First-principles data

At the r2SCAN meta-GGA level, a Ga atom (bonded to 4 O; 3.58 Å from the defect) at an O vacancy (charge +2; the missing O was bonded to 2 In and 2 Ga; nearest metals In at 2.1 Å, Ga at 2.4 Å, Ga at 2.5 Å, In at 2.5 Å and Ga at 3.6 Å) in amorphous In-Ga-O with In:Ga = 1:2 (remark: such values missed their lab check; a learned potential made the glass) shows a gallium-71 quadrupolar coupling C_Q of 15.3 MHz and a η (EFG) of 0.76.
According to r2SCAN meta-GGA, a Ga atom (bonded to 5 O; 3.55 Å from the defect) at interstitial H (charge -1; as H on metal; nearest metals In at 1.8 Å, In at 2.0 Å, In at 3.0 Å, Ga at 3.0 Å and Zn at 3.2 Å) in amorphous In-Ga-Zn-O (In:Ga:Zn = 2:1:2) (remark: such values missed their lab check; a learned potential made the glass; usually not the lowest form at this charge) has a gallium-71 quadrupolar coupling C_Q of 12.1 MHz and a η (EFG) of 0.33.